Calculated properties

At the r2SCAN with spin–orbit coupling + Boltzmann transport with a constant mean free path level, δ-AuSn [P63/mmc] (after r2SCAN structural relaxation) (remark: the same calculation in r2SCAN missed its lab check) shows an apparent carrier density from the size of the mean Hall coefficient at 295 K of 4.03 ×10²² cm⁻³ and a Hall mobility at 295 K per nm of mean free path of 1.35 cm²/(V s).
At the LAK + Boltzmann transport with a constant mean free path level, Sr3In11 [Immm] (relaxed using the r2SCAN functional, a the shortest axis and c the longest) (remark: the same calculation in r2SCAN missed its lab check) shows an apparent carrier density from the size of the mean Hall coefficient at 295 K of 6.10 ×10²² cm⁻³ and a Hall mobility at 295 K per nm of mean free path of 0.496 cm²/(V s).
At the LAK + Boltzmann transport with a constant mean free path level, Zr5AgSb3 [P63/mcm] (r2SCAN structure) (remark: the same calculation in r2SCAN missed its lab check; so anisotropic that a polycrystal's value can lie far from the mean) shows an apparent carrier density from the size of the mean Hall coefficient at 295 K of 0.580 ×10²² cm⁻³ and a Hall mobility at 295 K per nm of mean free path of 4.13 cm²/(V s).
At the PBEsol + Boltzmann transport with a constant mean free path level, Li2AuSb [F-43m] (after r2SCAN structural relaxation) (remark: the same calculation in r2SCAN missed its lab check; the lattice has imaginary phonons at 295 K in one or more functionals) shows an apparent carrier density from the size of the mean Hall coefficient at 295 K of 0.371 ×10²² cm⁻³ and a Hall mobility at 295 K per nm of mean free path of 2.91 cm²/(V s).
At the PBEsol + Boltzmann transport with a constant mean free path level, L12 CuAu3 (after r2SCAN structural relaxation) (remark: the same calculation in r2SCAN missed its lab check) shows an apparent carrier density from the size of the mean Hall coefficient at 295 K of 9.31 ×10²² cm⁻³ and a Hall mobility at 295 K per nm of mean free path of 0.626 cm²/(V s).
According to HSE06 + Boltzmann transport with a constant mean free path, Cs [P63/mmc] (r2SCAN structure) (remark: the same calculation in r2SCAN missed its lab check) has an apparent carrier density from the size of the mean Hall coefficient at 295 K of 0.936 ×10²² cm⁻³ and a Hall mobility at 295 K per nm of mean free path of 2.08 cm²/(V s).
According to r2SCAN + Boltzmann transport with a constant mean free path, ScRu6P4 [P-6m2] (after r2SCAN structural relaxation) (remark: this method missed its lab check; the bands' parts of the mean Hall coefficient nearly cancel, so unequal scattering could change even its sign; so anisotropic that a polycrystal's value can lie far from the mean) has an apparent carrier density from the size of the mean Hall coefficient at 295 K of 14.2 ×10²² cm⁻³ and a Hall mobility at 295 K per nm of mean free path of 0.218 cm²/(V s).
At the PBEsol + Boltzmann transport with a constant mean free path level, PdGa5 [I4/mcm] (r2SCAN structure) (remark: the same calculation in r2SCAN missed its lab check; so anisotropic that a polycrystal's value can lie far from the mean) shows an apparent carrier density from the size of the mean Hall coefficient at 295 K of 3.94 ×10²² cm⁻³ and a Hall mobility at 295 K per nm of mean free path of 0.914 cm²/(V s).